Computed values

gaseous TeF2, name: tellurium difluoride
functional: r²SCAN-D4//ωB97X-D3(BJ)
remark: this method's mean absolute error is over its lab check's limit
EA_ad: 2.36 eV

gaseous C2H3, name: vinyl radical
functional: r²SCAN-D4//ωB97X-D3(BJ)
remark: this method's mean absolute error is over its lab check's limit
EA_ad: 0.46 eV

gaseous SiF3(OiPr), name: trifluoro(isopropoxy)silane
functional: PBE0-D3(BJ)//ωB97X-D3(BJ)
remark: not checked against measurements; the ion is at best metastable; a dipole-bound anion wouldn't show in this basis
EA_ad: -0.60 eV

gaseous SiHFClBr, name: bromochlorofluorosilane
functional: r²SCAN-D4//ωB97X-D3(BJ)
remark: not checked against measurements
EA_ad: 0.68 eV
vertical detachment energy (VDE) of the anion: 2.70 eV

gaseous Ru(dmpd)2, name: bis(2,4-dimethylpentadienyl)ruthenium
functional: r²SCAN-D4//ωB97X-D3(BJ)
remark: not checked against measurements; the ion is at best metastable
EA_ad (rearranged anion structure): -0.11 eV
anion vertical detachment energy (after anion rearrangement): 1.27 eV

gaseous NbOCl2, name: dichlorooxoniobium
functional: r²SCAN-D4//ωB97X-D3(BJ)
remark: not checked against measurements; a ground state's spin is unsure
EA_ad: 2.02 eV
vertical detachment energy (VDE) of the anion: 2.28 eV

gaseous AlCl2(py), name: dichloro(pyridine)aluminium
functional: ωB97M-V//ωB97X-D3(BJ)
remark: not checked against measurements; a ground state's spin is unsure
adiabatic electron affinity (anion is a weakly bound complex of fragments): 1.54 eV

gaseous SnMe3Ph, name: trimethyl(phenyl)tin
functional: ωB97M-V//ωB97X-D3(BJ)
remark: not checked against measurements; the ion is at best metastable
EA_ad: -0.61 eV
vertical detachment energy (VDE) of the anion: 0.70 eV